- trigonal Ir2HfSc2 (P-3m1, trigonal): SCAN formation energy -1.04 eV/atom
- tetragonal Sr2AlNbO6 (strontium aluminum niobate) (I4/m, tetragonal): DFT (LDA) (remark: doubtful: it includes the strain energy of another functional's geometry) formation energy -3.42 eV/atom
- tetragonal GaZnAgTi (P4mm, tetragonal): GAM formation energy -0.22 eV/atom
- manganese aluminum boride MAB phase (Cmmm, orthorhombic): DFT-PBEsol formation energy -0.53 eV/atom
- hexagonal Ga5RhZr3 (P-62m, hexagonal): LAK (remark: doubtful: it includes the strain energy of another functional's geometry) formation energy -0.72 eV/atom
- HfNbRuZn (I4/mmm): DFT (LDA) formation energy -0.24 eV/atom
- tetragonal In2Rh (P4/mmm, tetragonal): r2SCAN+rVV10 formation energy -0.41 eV/atom
- hexagonal Cu2V (P6/mmm, hexagonal): RPA@r2SCAN formation energy 0.07 eV/atom
- monoclinic BiInSb2O6 (Pc, monoclinic): PBEsol+D3(BJ) (remark: doubtful: it includes the strain energy of another functional's geometry) formation energy -1.37 eV/atom
- trigonal Sr2TeI2 (P-3m1, trigonal): RPA@r2SCAN formation energy -2.09 eV/atom
- Ta2FeCoPd4 (Cmmm): DFT (LDA) (remark: doubtful: it includes the strain energy of another functional's geometry) formation energy -0.30 eV/atom
- orthorhombic Ir3Ru (Cmmm, orthorhombic): vdW-DF-cx formation energy -0.02 eV/atom
- tetragonal K2SeI4 (I4/mmm, tetragonal): DFT-r2SCAN formation energy -1.09 eV/atom
- Mg3CdO4 (P4/mmm): DFT-HSE06 (remark: doubtful: it includes the strain energy of another functional's geometry) formation energy -2.29 eV/atom
- trigonal YKS2 (P-3m1, trigonal): DFT-HSE06 formation energy -2.04 eV/atom
- HfO2 (Pmn21): RPA@r2SCAN formation energy -3.74 eV/atom [expt.: HfO2 (phase not stated): formation enthalpy -271 kcal/mol (298 K)]
- cubic Ni4YMg (F-43m, cubic): mBEEF formation energy -0.40 eV/atom
- tetragonal Cu2BeSiSe4 (I-42m, tetragonal): PET-OMAD-S (machine-learned potential) formation energy -0.40 eV/atom
- monoclinic Pb3Sc4Ge (Cm, monoclinic): PET-OMAD-S (machine-learned potential) formation energy -0.48 eV/atom
- cubic ReHf (Pm-3m, cubic): DFT-PBEsol formation energy -0.28 eV/atom
- trigonal SnMgSe2 (P-3m1, trigonal): vdW-DF-cx formation energy -0.88 eV/atom
- hexagonal AlNiTi (P6_3/mmc, hexagonal): RPA@r2SCAN formation energy -0.47 eV/atom
- CaLaLuZn (I4/mmm): DFT-PBEsol formation energy -0.08 eV/atom
- triclinic CsSiTe3 (P-1, triclinic): BLYP (remark: doubtful: it includes the strain energy of another functional's geometry) formation energy -0.46 eV/atom
- hexagonal In2Ba (P6_3/mmc, hexagonal): MACE-MPA-0 (machine-learned potential) formation energy -0.46 eV/atom
- tetragonal Al5AgTaTi (P4/mmm, tetragonal): DFT-HSE06 (remark: doubtful: it includes the strain energy of another functional's geometry) formation energy -0.18 eV/atom
- Lu2Ga2SiGe3O14 (C2/m): SevenNet-0 (machine-learned potential) formation energy -2.27 eV/atom
- CaCoF6 (R-3m): mBEEF (remark: doubtful: it includes the strain energy of another functional's geometry) formation energy -2.61 eV/atom
- Ca2Cu4Se3S (Cm): DFT-r2SCAN formation energy -1.01 eV/atom
- monoclinic Cu2MgGeTeSe3 (Cm, monoclinic): DFT-PBEsol formation energy -0.40 eV/atom
- cubic RhPdNb6 (Pm-3, cubic): TPSS (remark: doubtful: it includes the strain energy of another functional's geometry) formation energy -0.18 eV/atom
- monoclinic Cd2AgCuBa2S5 (Cm, monoclinic): AM05 (remark: doubtful: it includes the strain energy of another functional's geometry) formation energy -0.98 eV/atom